compound & symmetry & system & functional & remark & result \\
\hline
an antiparallel bilayer of MgCl2 on GaS in AbbA CbA stacking & - & sites lettered from the bottom, anions in capitals, strained to a common lattice & DFT-LDA & not checked against measurements & E − E(AbbA BaC) 1.44 meV per unit cell; interlayer spacing d (between the facing atomic planes) 3.020 Å; potential step (top vacuum minus bottom vacuum) 134.5 mV; interlayer shear mode (SM) frequency for rigid layers 18.4 cm^-1; wavenumber of the rigid-layer breathing mode 35.7 cm^-1 \\
regular Sn-Al bond with added 2 H near the interface of amorphous Al2O3 on SnO(001) & - & 0.7 angstroms inside the SnO from interface 1 & HISS & one site in one model; shallow levels aren't counted; the passivant doesn't stay bonded at the defect; the defect moves or rebonds away from this site & charge state stable throughout the band gap of SnO 2 e \\
atomic I adsorbed on Ir(111) precovered with 7.8 Cl per nm² & - & 1.03 nm² cell & optB88-vdW//rev-vdW-DF2 & the same calculation in rev-vdW-DF2 missed its lab check on clean surfaces; the layer rearranges into a higher form than its reference, and a lower one may exist; the search may have missed a lower arrangement of the layer & E_ads (negative if bound) -2.10 eV; change in adsorbate binding energy from the clean surface (positive = weakened, negative = strengthened) 0.92 eV \\
diamond cubic Si & - & (Au_Si + O_i) complex, overall spin moment 1 μB when the defect charge is 0, 0 μB when it is -1 & hybrid DFT (HSE06) & such values missed their lab check & emission linewidth at 0 K for electron capture by the 0 charge state 0.11 eV; emission linewidth at 0 K for hole capture by the -1 charge state 0.12 eV \\
amorphous In-Ga-Zn-O (In:Ga:Zn = 2:3:1) & - & In atom (bonded to 6 O at 2.05 to 2.38 Å), non-defective cell, melt-quench realization 5 & DFT (r2SCAN) & such values missed their lab check, which had only other elements; a learned potential made the glass & ¹¹⁵In quadrupolar coupling constant C_Q 162 MHz; quadrupolar asymmetry 0.69 \\
m-HfO2 & - & (In_Hf + Nb_Hf) complex, total spin moment of 1 μB in the -1 charge state and 2 μB in the -2 charge state, with a metastable structure in the -1 charge state & hybrid DFT (HSE06) & the pair isn't bound at some charges; such barriers missed their lab check, and real ones can be far lower & electron capture barrier Eb (classical, CCD, initial charge state q = -1) 0.00 eV; Eb (Marcus), electron capture, q = -1 0.00 eV \\
OH adsorbed on hydroxylated α-Al2O3(1-102), with 4.1 terminal OH and 4.1 bridging OH per nm² & - & adsorbed without dissociation, 0.82/nm² & r²SCAN+rVV10 & not checked against measurements; a bond of the surface opens & adsorption energy E_ads (negative = exothermic) -2.03 eV \\
ligand-exchange pathway from MoO2Cl2 + BBr3 to MoO2BrCl + BBr2Cl in the gas phase & - & - & ωB97M-V//ωB97X-D3(BJ) & not checked against measurements & 298 K enthalpy of the transition structure for elementary step 1 of 2 on the singlet PES relative to infinitely separated reactants 29.9 kJ/mol \\
N substituting for Si near the interface between Si4O5N2 and Si(001) & - & depth in Si = 2.1 Å, relative to interface 1 & HISS & one site in one model; shallow levels aren't counted; includes a wider rearrangement of the stack & stable charge state at the Si VBM 1 e; q(EF = EC), Si 0.00 e \\
the transition state of the gas-phase ligand exchange Co(acac)2 + SiH2Cl2 → Co(acac)Cl + SiH2ClOC(CH3)(CHC(CH3)(O)) & - & quartet path; acac: acetylacetonate & ωB97X-D3(BJ) & - & interatomic distance R(Co-O) of the cleaving bond 2.00 Å; MBO of the breaking Co–O bond 0.55; interatomic distance R(Si-Cl) of the cleaving bond 2.37 Å; MBO of the breaking Si–Cl bond 0.67; d(Co–Cl) of the forming bond 2.34 Å; Co–Cl Mayer bond order (forming bond) 0.53 \\
amorphous In-Ga-Zn oxide (In:Ga:Zn = 1:4:1) & - & O atom (neighbours Ga at 1.86 Å (which has 5 O), Ga at 1.89 Å (5 O), In at 2.11 Å (5 O)), defect-free, quenched sample 7, 1 eV broadening, energy scale calibrated to ZnO's measured peak & LAK with a full core hole on r²SCAN geometries & not checked against measurements; a learned potential made the glass & oxygen K-edge photoabsorption cross section at peak 1 of 2 1.24 Mb; σ_abs at O K-edge peak 2 of 2 0.65 Mb \\
BHOC(CF3)(CHC(CF3)(O)) adsorbed on Rh(100) & - & - & RPBE//rev-vdW-DF2 & the same calculation in rev-vdW-DF2 missed its lab check; some starts fell apart, so it may be short-lived & formation energy w.r.t. BH3(g), H2O(g), CH4(g), HF(g) and H2(g) 9.60 eV \\
amorphous InZnO_x (In/Zn = 1/5) & - & O atom (bonded to 2 In and 2 Zn at 2.03 to 2.31 Å), non-defective cell, melt-quench realization 6 & HSE06 on r²SCAN geometries & such values missed their lab check; a learned potential made the glass & NQCC C_Q for ¹⁷O -2.73 MHz \\
germanium at the Σ17 (410)[001] symmetric tilt boundary in face-centered cubic copper & - & Γ = 1/0.79 atoms/nm² & DFT (r2SCAN) & this method missed its lab check & minimum segregation energy over all sites, relative to a substitutional site in bulk Cu (negative if bound) -0.38 eV \\
monoclinic GaInO4Zn & P2/m & (Al_Zn + Va_In) complex, cation-ordered structure, In site coordinated by 6 O, average distance 2.19 Å, total magnetic moment 1 μB for q = -1 and 0 μB for q = -2 & DFT (r2SCAN) & - & offset ΔQ of the potential energy curve minima for charge states -1 and -2 1.55 amu^½ Å; largest atom displacement on changing charge state, -1/-2 0.09 Å \\
monolayer hexagonal BN (h-BN), freestanding & - & one impact of a neutral 25 eV Ne atom, incident along the normal, on a line that passes 0.71 Å from B at the top and 0.73 Å from N at the top, slab at 0 K, at the moment of the greatest force on the projectile & r²SCAN molecular dynamics & one trajectory, not a mean & force on the incident particle 35.0 eV/Å; nearest-neighbour projectile–B separation dNN 1.26 Å; depth of the impinging particle referenced to the topmost atom of the host (positive downwards) -0.98 Å; kinetic energy E_kin of the bombarding particle 7.95 eV \\